We ran PBEsol on IrV2Te6 (C2/m) and found that its shortest interatomic distance d_min is 2.637 Å. When a substitutional Ag impurity at the Ni site (Ag_{Ni}) (next to 6 Co, 4 Cr and 2 Ni) in Ni3Co3Cr2 (Pmmm) (1/12 substitution) is calculated with r²SCAN (remark: doubtful: the cells may be in different spin or electronic states, so their differences needn't come from the stated change), the electronic DOS in a window of about ±0.4 eV centered on the Fermi energy is 1.064 states/eV per atom, the spin polarization near the Fermi level is 31.53 %, the total spin magnetic moment of the cell is 35.41 Bohr magnetons and the maximum local spin moment is 2.639 Bohr magnetons. We ran PBEsol on Sr4SSe3 (P2/c) and found that its calculated largest gap near E_F is 2.073 eV and its calculated energy separation between the highest filled and lowest empty states is 2.073 eV. We ran rVV10 on a substitutional Br impurity at the Se site (Br_{Se}) (site 4 of 6) in Zr3HfSe6Te2 (Cm) (1/24 substitution) and found that its energy of substitution is -0.33 eV. When Li2ClBr (I-42d) is calculated with AM05, the calculated largest gap near E_F is 5.365 eV and the calculated energy separation between the highest filled and lowest empty states is 5.365 eV. We ran r²SCAN on a neutral Sn vacancy in Pd4Cu3Sn2 (C2/m) (36-atom cell) and found that its electronic DOS in a window of about ±0.4 eV centered on the Fermi energy is 0.323 states/eV per atom. When RhInBi (F-43m) is calculated with r²SCAN, the electronic DOS in a window of about ±0.2 eV centered on the Fermi energy is 0.416 states/eV per atom and the ⟨v_F⟩ is 7.771 10⁵ m/s. We ran r2SCAN+D3(BJ)-ATM on a sheet of HfZrVS6 (Cm) (2 layers) and found that its net magnetization is 0.11 μ_B/atom. We ran r²SCAN on SnTa8 (I4/mmm) and found that its electronic DOS in a window of about ±0.2 eV centered on the Fermi energy is 0.976 states/eV per atom. When the (100) surface plane of TaYO4 (Pmn21) (t_film = 5.3 Å) is calculated with HSE06, the electron affinity is 2.43 eV. When the (110) surface of TiV2 (I4/mmm) (4.3 Å film) is calculated with BEEF-vdW, the workfunction is 4.51 eV. When a neutral vacancy on the Pt sublattice (V_{Pt}) in Al4Pt2Co (R-3m) (28-atom supercell) is calculated with rVV10, the electronic DOS in a window of about ±0.4 eV centered on the Fermi energy is 0.283 states/eV per atom. We ran PBEsol on a neutral vacancy on the Ga sublattice (V_{Ga}) in rhombohedral GaLaO3 (R-3c) (pure-element reservoirs, 30-atom supercell) and found that its E_form is 8.86 eV. When the (001) surface plane of Ni5GeAs2 (Immm) (t_film = 5.6 Å) is calculated with LDA, the workfunction is 5.05 eV. We ran PET-OMat-S (machine-learned potential) on the (100) surface of YPd2Zn4 (P42/mnm) (3.7 Å film) and found that its γ_surf is 1.16 J/m². When the neutral Cl self-interstitial (Cl_{i}) in InNa3Cl6 (R3) (30-atom supercell) is calculated with DSH, the calculated largest gap near E_F is 4.715 eV, the calculated energy separation between the highest filled and lowest empty states is 4.715 eV, the total spin magnetic moment of the cell is 1 Bohr magnetons and the maximum local spin moment is 0.467 Bohr magnetons. When Sc substituting for Nb in NbIr3 (Pm-3m) (1 in 8) is calculated with OFR2, the energy of substitution is -0.50 eV. We ran HSE06 on the (110) surface plane of Au3Pt (Pmmm) (t_film = 7.0 Å) (remark: doubtful) and found that its electronic DOS in a window of about ±0.2 eV centered on the Fermi energy is 0.314 states/eV per atom. We ran PBEsol on a substitutional Ge impurity at the As site (Ge_{As}) (site 1 of 2) in In8N3As5 (I-4m2) (1/10 substitution) and found that its electronic DOS in a window of about ±0.4 eV centered on the Fermi energy is 0.236 states/eV per atom. We ran PBEsol+DMFT on the (100) surface plane of CoSmSb2 (P4/nmm) (t_film = 6.4 Å) and found that its largest long-lived d-shell local moment in the paramagnetic state is 0.381 Bohr magnetons, its maximum instantaneous local moment of a d shell is 1.470 Bohr magnetons and its mass enhancement m*/m is 1.413. We ran r²SCAN on a substitutional Se impurity at the As site (Se_{As}) in Ag4BaAs2 (P42/mnm) (1/8 substitution) and found that its electronic DOS in a window of about ±0.4 eV centered on the Fermi energy is 0.197 states/eV per atom. When a substitutional As impurity at the Pd site (As_{Pd}) in cubic PdSe2 (1/8 substitution) is calculated with r²SCAN, the electronic DOS in a window of about ±0.4 eV centered on the Fermi energy is 0.527 states/eV per atom. When a nanosheet of ScSbSe2Te (Cm) (N = 2 layers) is calculated with LDA (remark: doubtful), the ionization energy is 4.31 eV. When the (10-11) surface plane of Mn3Sb2 (R-3m) (t_film = 4.5 Å) is calculated with vdW-DF-cx+SOC (remark: doubtful), the workfunction is 4.34 eV.